MgGa3 (space group Pm-3m), neutral Mg-site vacancy, 32-atom cell, Ga-rich by HSE06 hybrid DFT (remark: doubtful: it includes the strain energy of another functional's geometry) → energy of formation 0.1 eV
Co2PtNi3 (space group Amm2), (010) surface plane, 7.7 Å film by optPBE-vdW (remark: doubtful: it includes the strain energy of another functional's geometry) → surface energy γ 2.3 J/m²
TiCu2Al (space group P63/mmc), neutral Ti-on-Al antisite, 32-atom cell, from the pure elements by r2SCAN meta-GGA → energy of formation 1.6 eV
La3YSc4Pt8 (space group I4/mmm) by PET-MAD-S 1.6 (machine-learned potential) → bulk modulus 101 GPa
Sc6ZnSe5 (space group C2/m), neutral Se vacancy (site 1 of 3), 36-atom cell, from the pure elements by HSE06 hybrid DFT (remark: doubtful: it includes the strain energy of another functional's geometry) → energy of formation 4.4 eV
CuTeSe (space group P2_13), (110) surface plane, 8.9 Å film by HSE06 hybrid DFT → computed band-gap energy 0.0 eV; vs lab value: bulk CuTeSe (phase not stated): band gap = 0 eV (a metal, no gap)
Ga4AlP2As3 (space group Imm2) by HSE12s → computed largest E_g near the Fermi energy 1.990 eV, computed energy gap between occupied and unoccupied states 1.990 eV
PtAu5 (space group Cmmm), (010) surface plane, 6.0 Å film by HSE06 hybrid DFT → D(E) averaged from about 0.2 eV below to about 0.2 eV above E_F 0.220 states/eV per atom